When the gas-phase DI process e⁻ + W(CO)2(NO) → 2e⁻ + W(CO)(NO)⁺ + CO is calculated with ωB97M-V//ωB97X-D3(BJ) (remark: not checked against measurements; a ground state's spin is unsure; spin-contaminated), the 0 K thermochemical threshold energy is 9.03 eV.
When NH2⁻ formation from GeH2(NH2) by gas-phase DEA with loss of neutral GeH2 is calculated with PBE0-D3(BJ)//ωB97X-D3(BJ) (remark: not checked against measurements), the 0 K thermochemical threshold energy is 2.06 eV.
We ran B2GP-PLYP-D3(BJ)//ωB97X-D3(BJ) on the gas-phase ion-pair formation e⁻ + tBuSH → tBu⁺ + SH⁻ + e⁻ (parent molecule: tert-butanethiol) (remark: not checked against measurements) and found that its 0 K thermochemical threshold energy is 7.49 eV.
We ran r²SCAN-D4//ωB97X-D3(BJ) on the gas-phase dissociative electron attachment e⁻ + Mo(OAc)2 → Mo(OAc) + OAc⁻ (remark: not checked against measurements) and found that its 0 K thermochemical threshold energy is 2.23 eV.
We ran r²SCAN-D4//ωB97X-D3(BJ) on the gas-phase dissociative ionization e⁻ + BMe2(CH2tBu) → BMe(CH2tBu) + CH3⁺ + 2 e⁻ (remark: not checked against measurements) and found that its 0 K thermochemical threshold energy is 14.09 eV.
We ran B2GP-PLYP-D3(BJ)//ωB97X-D3(BJ) on the gas-phase dissociative electron attachment e⁻ + HI → I⁻ + H (remark: not checked against measurements) and found that its 0 K thermochemical threshold energy is -0.05 eV.
We ran CCSD(T)//ωB97X-D3(BJ) on the process ZrClBr2(g) + e⁻ → ZrBr2(g) + Cl⁺(g) + 2e⁻ (remark: not checked against measurements) and found that its 0 K thermochemical threshold energy is 18.15 eV.
When ion-pair production in the gas phase (e + NbO(OH)2 → Nb(OH)2⁺ + O⁻ + e) is calculated with r²SCAN-D4//ωB97X-D3(BJ) (remark: not checked against measurements), the 0 K thermochemical threshold energy is 13.25 eV.